| Formula | Space group | System | Functional | Remark | Result | measured |
|---|---|---|---|---|---|---|
| Nb3CN2 | P-6m2, hexagonal | neutral vacant N site, 24-atom cell, from the pure elements | MACE-MPA-0 (machine-learned potential) | - | formation energy E_f 2.9 eV | - |
| ordered W0.25Mo0.75C | P6_3/mmc, hexagonal | - | r2SCAN meta-GGA | - | unit-cell edge length a 5.833 angstrom; length of lattice vector c 5.704 angstrom | - |
| ordered Mg0.5Zn0.5Se | R-3m, rhombohedral | neutral Mg antisite on the Zn site, 28-atom cell, from the pure elements | DFT (PBE) | - | formation energy E_f -1.7 eV | - |
| potassium fluoride(110) slab | Fm-3m, cubic | 5.6 Å film | SevenNet-0 (machine-learned potential) | - | specific surface energy 0.4 J m-2 | - |
| cesium tetrabromoaluminate(001) slab | Pnma, orthorhombic | 10.3 Å film | DFT (PBE) | - | average nearest-neighbor distance 2.582 angstrom; separation of the film's two opposite outermost atomic planes 9.145 angstrom; shortest interatomic distance 2.302 angstrom | - |
| Pd3AuSn2 | P-3m1, trigonal | - | revPBE | - | electronic DOS in a window of about ±0.4 eV centered on the Fermi energy 0.358 states/eV per atom | - |
| ScGaAl2P4(110) slab | P4/mmm, tetragonal | 7.7 Å film | DFT-LDA | doubtful | electronic DOS in a window of about ±0.2 eV centered on the Fermi energy 0.310 states/eV per atom | - |
| L12-ordered Au3Cu(111) slab | - | 4.6 Å film | DFT (PBEsol) | - | computed band gap 0.0 eV | bulk Au3Cu (ordered L1_2, Pm-3m): band gap 0 eV (metallic, no gap) |